Ti₃Pt₄ [I4/mmm, #139], ε_[100] = +0.8%, uniaxial; PBEsol; calculated energy gap 0.0 eV